Ga diffusion within the Σ5 symmetric tilt grain boundary with (210) boundary plane and [001] tilt axis in fcc Al was studied in RPBE (remark: the same calculation in r2SCAN missed its lab check), where its Q ∥ [001] (incl. any defect formation) equals 0.54 eV and its Q ∥ [1-20] (incl. any defect formation) equals 0.79 eV.